DFT results

amorphous InGaZnO4 of low density (4.75 g/cm³), O atom (bonded to 2 Ga; to 1 In and 2 Ga without the defect; 3.52 Å from the defect) at an O vacancy (charge 0; the missing O was bonded to 2 In and 1 Ga; nearest metals Ga at 1.9 Å, In at 1.9 Å, In at 2.4 Å, Zn at 3.3 Å and Zn at 3.4 Å) / LAK on r2SCAN geometries (remark: such values missed their lab check; a learned potential made the glass; the structure isn't a minimum in HSE06) / ¹⁷O quadrupolar coupling constant C_Q -4.18 MHz